NbWTe₄, Sb_Te center (next to 1 Nb and 2 W) in a sheet, in-plane biaxial strain ε = +3%, substitution fraction 1/24
functional: PBEsol
WF: 5.06 eV

monoclinic AgO, (001)-oriented surface, 10.7 Å thick layer
functional: PBE
WF: 5.86 eV

Hf₃S₄Se₂, neutral Va_Se center in a sheet, supercell of 27 atoms
functional: r²SCAN
remark: doubtful: the k-mesh, or the interpolation on it, may be too coarse
WF: 4.78 eV

dhcp Al, (0001)-oriented surface, 11.7 Å thick layer
functional: PBEsol
WF: 4.16 eV
measured: Al (phase not stated): work function = 4.25 eV (average of many determinations)

GeSi₄C (space group Imm2), (010)-oriented surface, 5.5 Å thick layer
functional: r²SCAN
WF: 4.90 eV

Ti2WSi6 (space group C2/m), (100) surface, 8.1 Å film
functional: PBE
WF: 4.16 eV

Ni₂ZnGa, (110)-oriented slab, thickness ~8 Å, Pb replacing the outermost Ga atoms
functional: PBEsol
WF: 4.24 eV

HfZr₂CN₂ (space group P-3m1), (10-10)-oriented surface, 11.2 Å thick layer
functional: PBE
WF: 3.06 eV